Crystal  Symmetry  System  Theory  Remark  Result
Mo2HfSiC4  P3m1, #156  -  SevenNet-l3i5 (machine-learned potential)  doubtful: it relaxed to a cell whose proportions differ from the given one's by over 8%  lowest zone-centre optic mode frequency (negative when imaginary) 64.54 1/cm
V2TaHfGe2  P4mm, #99  -  PBEsol  -  lowest zone-centre optic mode frequency (negative when imaginary) 81.42 1/cm; basal-plane ρ_e-ph at room temperature 20.68 micro-ohm cm; e-ph resistivity at room temperature (I ∥ c) 44.23 micro-ohm cm; electron-phonon interaction constant lambda 0.314; electronic mean free path at room temperature 7.221 nm
LaSeO3Cl  P2_1/m, #11  -  PBEsol  -  lowest zone-centre optic mode frequency (negative when imaginary) 36.10 1/cm; average ε_∞ 3.107; long-wavelength index of refraction (isotropic average) 1.763
TaTiSb  I4/mmm, #139  -  HSE03  -  lowest zone-centre optic mode frequency (negative when imaginary) 97.71 1/cm
GaOsNbBe  F-43m, #216  -  PET-MAD-S 1.6+D3(BJ) (machine-learned potential)  -  lowest zone-centre optic mode frequency (negative when imaginary) 162.3 1/cm
CaMg6Y  P-6m2  -  PBEsol  -  lowest zone-centre optic mode frequency (negative when imaginary) 65.18 1/cm; basal-plane ρ_e-ph at room temperature 23.75 micro-ohm cm; e-ph resistivity at room temperature (I ∥ c) 27.89 micro-ohm cm; electron-phonon interaction constant lambda 0.334; electronic mean free path at room temperature 6.492 nm
InV4C2As  P-6m2, #187  -  PET-OMAD-S (machine-learned potential)  -  lowest zone-centre optic mode frequency (negative when imaginary) 82.54 1/cm
Cu3NiTi4  P4mm, #99  -  SevenNet-0 (machine-learned potential)  -  lowest zone-centre optic mode frequency (negative when imaginary) -30.04 1/cm
MgGa2Se4  I-4  -  PBEsol  -  lowest zone-centre optic mode frequency (negative when imaginary) 75.36 1/cm; average ε_∞ 6.852; directionally averaged lattice thermal conductivity κ_L at room temperature 5.057 W/m·K; in-plane (⊥ c) lattice thermal conductivity at room temperature 4.336 W/m·K; lattice thermal conductivity parallel to c (300 K) 6.498 W/m·K; Tr(κ_L)/3 at room temperature with zero isotopic mass variance 5.171 W/m·K
CuNiTi4  P4/mmm, #123  -  LDA  -  lowest zone-centre optic mode frequency (negative when imaginary) 118.0 1/cm
GaCd3La4  R-3m, #166  with the lattice vectors of La4Zn3Ga  PBEsol  -  lowest zone-centre optic mode frequency (negative when imaginary) 52.24 1/cm
Rh3V2Mg  P4/mmm, #123  -  PET-OMat-S (machine-learned potential)  -  lowest zone-centre optic mode frequency (negative when imaginary) 83.92 1/cm
PdLa2Si3  Pmm2, #25  (001) in-plane biaxial strain of +2%  PBEsol  -  lowest zone-centre optic mode frequency (negative when imaginary) 85.14 1/cm
BiScS2  C2/c, #15  -  PBEsol  -  lowest zone-centre optic mode frequency (negative when imaginary) 35.36 1/cm
VZrC2  P6_3/mmc, #194  -  PBEsol  -  lowest zone-centre optic mode frequency (negative when imaginary) 164.0 1/cm; basal-plane ρ_e-ph at room temperature 15.52 micro-ohm cm; e-ph resistivity at room temperature (I ∥ c) 13.87 micro-ohm cm; electron-phonon interaction constant lambda 0.521; electronic mean free path at room temperature 6.074 nm
CaSrOTe  P6_3mc, #186  -  HSE06  -  lowest zone-centre optic mode frequency (negative when imaginary) 47.05 1/cm